Simulation summary

gaseous RhCp(CO)(PH3), name: carbonyl(cyclopentadienyl)(phosphine)rhodium / PBE0-D3(BJ)//ωB97X-D3(BJ) (remark: not checked against measurements) / vertical ionization energy: 6.94 eV / adiabatic ionization energy: 6.68 eV / adiabatic electron affinity: 0.26 eV / anion vertical detachment energy: 1.01 eV
amorphous InGaZnO4, Ga atom (bonded to 5 O; to 4 O without the defect; 2.48 Å from the defect) at interstitial H (charge -1; as a hydroxyl; nearest metals Zn at 2.3 Å, Ga at 2.5 Å, Zn at 2.8 Å, Ga at 2.9 Å and Ga at 3.2 Å) / DFT-r2SCAN (remark: such values missed their lab check; a learned potential made the glass; it may ionize in a larger cell; metals trap two of the electrons, and in HSE06 such forms are almost never as stable as charge +1; includes a lasting rearrangement of the glass) / quadrupole coupling C_Q of ⁷¹Ga: 29.8 MHz / field-gradient asymmetry η: 0.42
rutile TiO2, Ba_Ti defect / DFT-HSE06 / distance from the Ba atom to its nearest neighbour, O (charge 0): 2.37 Å / displacement of the Ba atom from the lattice site (charge 0): 0.64 Å / distance from the Ba atom to its nearest neighbour, O (charge -2): 2.33 Å / displacement of the Ba atom from the lattice site (charge -2): 0.33 Å
monoclinic HfO2 [P21/c], F on O's site, threefold O site, charge -1, no free-carrier scattering, 1e20 defects/cm³ / PBEsol (partly with r2SCAN force constants) + T-matrix and Boltzmann transport (remark: the same calculation in r2SCAN missed its lab check on dopants that give free carriers; the defect's scattering is probably a little low; the change in the bonds probably reaches beyond the atoms calculated; the host's anharmonic force constants fit less well than usual; sensitive to a small gap between the defect's levels) / mean phonon-defect scattering rate from the force-constant change alone (1.5 THz): 4.3 ns⁻¹ / mean phonon-defect scattering rate from the force-constant change alone (2 THz): 15 ns⁻¹ / mean phonon-defect scattering rate from the force-constant change alone (3 THz): 60 ns⁻¹ / mean phonon-defect scattering rate from the force-constant change alone (4 THz): 71 ns⁻¹ / mean phonon-defect scattering rate from the force-constant change alone (6 THz): 60 ns⁻¹ / mean phonon-defect scattering rate from the force-constant change alone (8 THz): 87 ns⁻¹
dehydrated amorphous SiO2 with strained, exposed Si sites and 1.4 free OH/nm², C atom (bonded to 2 H, O and C) of intact adsorbed EtOH, at a coverage of 0.69/nm² / r2SCAN on r2SCAN+rVV10 geometries (remark: one small patch, and a learned potential made the glass; the surface is metastable, as it has a lower form) / Bader charge of C (ground state): 0.36 e / Bader charge of C (with the core hole, counting its charge): -0.62 e / adsorbate's gain of Bader electrons with the core hole (which overstates the charge transfer): 0.12
an adlayer of atomic O on Si-terminated HfSi(210) (axes b < c < a), 1.07 nm² cell / rev-vdW-DF2 (remark: not checked against measurements) / mean formation energy per adsorbate (0.9 per nm², against O2(g)): -4.20 eV / mean formation energy per adsorbate (3.7 per nm², against O2(g)): -4.13 eV / mean formation energy per adsorbate (5.6 per nm², against O2(g)): -4.10 eV / mean formation energy per adsorbate (7.5 per nm², against O2(g)): -4.08 eV / mean formation energy per adsorbate (9.4 per nm², against O2(g)): -4.05 eV / mean formation energy per adsorbate (11.2 per nm², against O2(g)): -4.02 eV
clean Si0.25Ge0.75(001)-2×1, band of the symmetric Si-Cl stretch of Cl bonded to Si (mixed with the Si-Si stretch of SiH bonded to two Cl and Si; one mode per cell) at the reacting site after the step SiH2Cl2(g) → SiHCl2* + H* (at the two atoms of one dimer (bare Si and bare Si)), 2.5 nm² cell / DFT-PBEsol (remark: the product may have lower forms) / mean length of the stretching bonds: 2.063 Å
diamond cubic Si [Fd-3m], (B_Si + Zn_Si) complex, net charge -1 e / DFT-r2SCAN (remark: such values missed their lab check; one k-point can split like atoms by about 0.3 eV; the frozen core may make Si's shifts 10 to 20% too large) / initial-state Si 2p binding-energy shift from the perfect crystal (mean over 3 atoms 2.7 Å from the defect's centre): -0.19 eV / initial-state Si 2p binding-energy shift from the perfect crystal (mean over 3 atoms 3.1 Å from the defect's centre): -0.90 eV / initial-state Si 2p binding-energy shift from the perfect crystal (mean over 2 atoms 3.9 Å from the defect's centre): -0.25 eV / initial-state Si 2p binding-energy shift from the perfect crystal (mean over 5 atoms 4.1 Å from the defect's centre): -0.41 eV / initial-state Si 2p binding-energy shift from the perfect crystal (mean over 3 atoms 4.7 Å from the defect's centre): -0.10 eV / initial-state Si 2p binding-energy shift from the perfect crystal (mean over 3 atoms 5.0 Å from the defect's centre): -0.29 eV
disordered RuO2 layer on Ru(0001), with 3.8 OH per nm² (a model of ruthenium's native oxide), reaction Ru(tmm)(CO)3 → Ru(tmm)(CO)2* + CO (Ru(tmm)(CO)3 = tricarbonyl(trimethylenemethane)ruthenium) at a full inhibitor layer of butanethiol (bound by BuSH + OH* → C4H9S* + H2O; 3.8 per nm²), less one molecule per cell,, 1.57 nm² cell, gas at 10 Pa / transition-state theory on r2SCAN+rVV10 (remark: not checked against measurements; a spectator ligand has slipped on or left its metal; an unconfirmed saddle; its electronic state is in doubt; one patch of a glass that a learned potential made; the reference layer relaxed to a lower form; with estimated vibrations) / log10 of the net rate per site in s⁻¹, ignoring competing reactions (150 °C): -25.5 / log10 of the net rate per site in s⁻¹, ignoring competing reactions (250 °C): -20.9 / log10 of the net rate per site in s⁻¹, ignoring competing reactions (350 °C): -17.7
β-Si3N4, V_Si defect, total magnetic moment 2 μB for q = 0 and 1 μB for q = -1 / HSE06 + one-dimensional multiphonon theory (remark: a real capture probably passes through an excited state; from an extrapolated curve; near or past the s-wave limit, so it only shows fast capture; such values missed their lab check badly, and real capture can be far faster) / direct multiphonon capture cross-section at 300 K (hole capture at charge -1): 1.6e-13 cm² / direct multiphonon capture cross-section at 150 K (hole capture at charge -1): 3e-13 cm² / direct multiphonon capture cross-section at 450 K (hole capture at charge -1): 1.2e-13 cm² / direct multiphonon capture coefficient at 300 K (hole capture at charge -1): 1.8e-06 cm³/s / activation energy of the capture cross-section near 300 K (hole capture at charge -1): -0.02 eV
isolated neutral S–Mo atom pair, lowest state found, positive when the dipole vector (− to +) points toward Mo / scalar-relativistic r2SCAN / dipole moment (1.8 Å apart): 2.28 D / dipole moment (2 Å apart): 3.33 D
Al3Ir [P6_3/mmc], (10-11) surface orientation, in-plane transport direction orthogonal to [-12-10], no grain boundaries, purely diffuse surface scattering / r2SCAN + a Boltzmann size-effect model (remark: not checked against measurements; its bulk resistivity comes from a calculation that missed its lab check; the lattice has imaginary phonons at 295 K in one or more functionals) / square-wire resistivity at 295 K (5 nm wide): 98.5 μΩ cm / square-wire resistivity at 295 K (10 nm wide): 69.1 μΩ cm / square-wire resistivity at 295 K (20 nm wide): 51.3 μΩ cm